Task: estimate the DFT-r2SCAN result for the (11-20) face of Ti<sub>2</sub>AlN MAX phase.
Answer: surface energy 2.39 J/m2

Q: What does DFT-PBE give for the (010) face of B33 HfPt?
A: The surface energy is 1.70 J/m2.

Q: What does r2SCAN+rVV10 give for the (11-20) surface of KN3 (R-3m)?
A: The surface energy is 0.24 J/m2.

Q: What does DFT-PBE give for the (110) face of B2 LuRh?
A: The surface energy is 1.44 J/m2.

Q: What does r2SCAN+rVV10 give for the (100) face of rocksalt lanthanum monoxide?
A: The surface energy is 1.05 J/m2.

Q: What does DFT-r2SCAN give for the (100) face of Ag<sub>11</sub>Sb (Cmcm, #63) (alternate slab termination)?
A: The surface energy is 0.76 J/m2.

Task: estimate the r2SCAN+rVV10 result for the (100) face of rocksalt niobium(III) nitride.
Answer: surface energy 1.55 J/m2

Task: estimate the DFT-r2SCAN result for the (10-11) face of LaIr<sub>3</sub>B<sub>2</sub> (P6/mmm, #191).
Answer: surface energy 1.54 J/m2

Q: What does r2SCAN+rVV10 give for the (010) face of BC<sub>2</sub>N (Amm2, #38)?
A: The surface energy is 0.22 J/m2.

Task: estimate the DFT-PBE result for the (112) surface of Pt2B2N (I4/mmm).
Answer: surface energy 0.91 J/m2

Task: estimate the DFT-r2SCAN result for the (0001) surface of Ba2Y2Cu13 (R-3m).
Answer: surface energy 0.16 J/m2

Q: What does DFT-r2SCAN give for the (111) face of ordered Mg<sub>0.5</sub>Zn<sub>0.5</sub>Pd (Fm-3m, #225)?
A: The surface energy is 1.47 J/m2.

Task: estimate the DFT-r2SCAN result for the (151) face of Pd<sub>8</sub>P (Cmmm, #65).
Answer: surface energy 1.45 J/m2

Q: What does DFT-PBE give for the (001) face of YNbN<sub>2</sub> (Cm, #8)?
A: The surface energy is 1.92 J/m2.

Q: What does DFT-r2SCAN give for the (112) surface of NiPtSi (Pnma) (no spin)?
A: The surface energy is 1.66 J/m2.

Task: estimate the r2SCAN+rVV10 result for the (100) face of CsCl-type ruthenium monosilicide.
Answer: surface energy 2.24 J/m2

Q: What does r2SCAN+rVV10 give for the (01-12) face of CaGaSiH (P3m1, #156) (remark: may be polar)?
A: The surface energy is 0.96 J/m2.

Task: estimate the DFT-PBE result for the (100) surface of CsPt2 (Fd-3m) (another cut).
Answer: surface energy 0.41 J/m2

Q: What does DFT-r2SCAN give for the (100) face of ZnAl<sub>8</sub>As<sub>9</sub> (I-4m2, #119) (alternate slab termination)?
A: The surface energy is 0.86 J/m2.

Task: estimate the DFT-r2SCAN result for the (311) surface of Ba2PtAg (Fm-3m).
Answer: surface energy 0.61 J/m2

Q: What does r2SCAN+rVV10 give for the (0001) face of YBeGe (P6<sub>3</sub>/mmc, #194)?
A: The surface energy is 1.98 J/m2.

Q: What does DFT-r2SCAN give for the (101) face of Pt<sub>3</sub>Si (I4/mcm, #140)?
A: The surface energy is 1.37 J/m2.

Task: estimate the r2SCAN+rVV10 result for the (0001) face of melonite (nickel ditelluride) (without spin polarization).
Answer: surface energy 0.32 J/m2

Q: What does r2SCAN+rVV10 give for the (001) surface of Hf5Pt4Bi (Pmmn)?
A: The surface energy is 0.27 J/m2.

Q: What does DFT-PBE give for the (001) face of BaCo<sub>2</sub>Si<sub>2</sub> (I4/mmm, #139) (different cut, spin-unpolarized)?
A: The surface energy is 0.97 J/m2.

Task: estimate the DFT-r2SCAN result for the (112) face of SrNi<sub>2</sub>Ge<sub>2</sub> (I4/mmm, #139) (without spin polarization).
Answer: surface energy 1.11 J/m2

Q: What does r2SCAN+rVV10 give for the (100) surface of La(CN)3 (Fm-3m)?
A: The surface energy is 0.32 J/m2.

Task: estimate the DFT-r2SCAN result for the (001) face of LaLu<sub>3</sub>Ir<sub>4</sub> (P4/mmm, #123).
Answer: surface energy 1.06 J/m2

Task: estimate the DFT-PBE result for the (010) face of YAsTe (Cmcm, #63).
Answer: surface energy 0.01 J/m2

Task: estimate the DFT-r2SCAN result for the (310) surface of BaTaO3 (Pm-3m).
Answer: surface energy 1.25 J/m2

Task: estimate the r2SCAN+rVV10 result for CdI4Pb(110) surface (C2/m, monoclinic).
Answer: surface energy 0.26 J/m2

Q: What does DFT-r2SCAN give for the (100) face of HfNF (P2<sub>1</sub>/c, #14)?
A: The surface energy is 0.90 J/m2.